With r²SCAN with HSE06 band edges, we obtain for CdZnS2 (space group Pna21) a p-type doping limit above the VBM of -0.25 eV and an n-type doping limit (E_CBM − EF) of -0.36 eV.
Calculations on NaBaPdH3 (space group P63/mmc) with r²SCAN with HSE06 band edges yield a p-type doping limit above the VBM of 0.75 eV and an n-type doping limit (E_CBM − EF) of 0.32 eV.
Calculations on SrCaSe2 (space group P4/nmm) with r²SCAN+rVV10 with HSE06 band edges yield a p-type doping limit above the VBM of -0.52 eV and an n-type doping limit (E_CBM − EF) of -1.32 eV.
With r²SCAN with HSE06 band edges, we obtain for Bi4V2O11 (space group Cm) (remark: The perfect crystal gains by a distortion that a defect or a carrier set off in another calculation, so it is probably unstable at 0 K, and these numbers are for the undistorted form) a p-type doping limit above the VBM of 1.92 eV.
With r²SCAN with HSE06 band edges, we obtain for B-niobium pentoxide (space group C2/c) a p-type doping limit above the VBM of 1.82 eV and an n-type doping limit (E_CBM − EF) of -0.35 eV.
Calculations on Ba4La3F17 (space group P1) with r²SCAN with HSE06 band edges (remark: only lower bounds) yield a p-type doping limit above the VBM of 0.80 eV and an n-type doping limit (E_CBM − EF) of 1.39 eV.
With r²SCAN+rVV10 with HSE06 band edges, we obtain for chalcopyrite MgSnSb2 a p-type doping limit above the VBM of 0.14 eV and an n-type doping limit (E_CBM − EF) of 0.01 eV.
With r²SCAN with HSE06 band edges, we obtain for anatase titanium dioxide (space group I4_1/amd) a p-type doping limit above the VBM of 1.74 eV and an n-type doping limit (E_CBM − EF) of -0.94 eV.